LiCl (P63mc)
functional: HSE06+D3
net magnetic moment: 0.0 μB/atom

BiInO2 (P63/mmc)
functional: r2SCAN+rVV10
net magnetic moment: 0.0 μB/atom